DFT results

Zr5BiAs2 in I4/mcm, #140 by r²SCAN -> Bader partial charge averaged over Zr sites 1.03 e, Bader partial charge averaged over Bi sites -1.69 e, Bader partial charge averaged over As sites -1.73 e
Tb3Pd7P4 in C2/m, #12 by r²SCAN -> 44 component of the elastic stiffness tensor in Voigt notation 67.6 GPa, 55 component of the elastic stiffness tensor in Voigt notation 51.9 GPa, 66 component of the elastic stiffness tensor in Voigt notation 62.1 GPa, 15 component of the elastic stiffness tensor in Voigt notation -6.8 GPa, 25 component of the elastic stiffness tensor in Voigt notation -3.0 GPa, 35 component of the elastic stiffness tensor in Voigt notation 6.4 GPa
K2AgAcF8 in P-1, #2 by r²SCAN -> hole eff. mass (9° from a) 24 m_0, valence-band hole effective mass at an angle of 11° to the reciprocal axis c* 26 m_0
Nb4Mo3Rh in Pmmm, #47 by r²SCAN -> Bader partial charge averaged over Nb sites 0.75 e, Bader partial charge averaged over Mo sites -0.56 e, Bader partial charge averaged over Rh sites -1.33 e
Rb2ZnO2 in P21/c, #14 by r²SCAN -> NN Zn–O separation 1.83 Å, NN Rb–O separation 2.73 Å
Sc4SiTe3 in P2/c, #13 by r²SCAN -> plasma frequency 2.72 eV, root mean square (RMS) electron velocity on the Fermi surface 3.86 ×10⁵ m/s, ρλ 27.3 ×10⁻¹⁶ Ω m², minimum plasma frequency 2.15 eV, Drude plasma energy (maximum over directions) 3.44 eV, ρλ product along the best axis 18.1 ×10⁻¹⁶ Ω m²
Y5MgRh6 in Immm, #71 by r²SCAN -> bulk modulus B0 116 GPa
Cu2Au3Al2 in C2/m by r²SCAN -> reflectivity (450 nm) 60 %, reflectivity (550 nm) 66 %, reflectivity (633 nm) 69 %, reflectivity (650 nm) 70 %